DFT results

## PbSnTe$_2$ [Amm2], 2D slab, 3 monolayers
HSE06@PBE results
remark: doubtful
VBM depth below vacuum: 3.77 eV

## Sr2Zn3O5, (010) film, about 8 Å thick (on the ordered crystal's own axes), with Mg for the outermost Zn
HSE06 results
VBM depth below vacuum: 5.10 eV

## Ca$_2$ZrO$_4$ (010) surface [Pbam], film thickness 19.6 Å
WC results
VBM depth below vacuum: 4.57 eV

## SrHOBr (11$\bar{2}$0) surface [P6$_3$mc], film thickness 8.3 Å
PBEsol results
VBM depth below vacuum: 6.04 eV

## CdSnAsSb [Cc], (010) surface, 4.5 Å film
PBEsol results
VBM depth below vacuum: 5.05 eV

## Ca$_4$InSb (101) surface [P4/mmm], film thickness 17.2 Å
PBEsol results
VBM depth below vacuum: 1.49 eV

## 2H-vanadium diselenide, 2D slab, 1-layer
HSE06+D3(BJ) results
VBM depth below vacuum: 6.26 eV

## Mo$_4$S$_5$Se$_2$Te, neutral vacancy on the Mo sublattice (next to 5 S and 1 Te) in a sheet, 36-atom simulation cell
HISS results
remark: doubtful
VBM depth below vacuum: 5.73 eV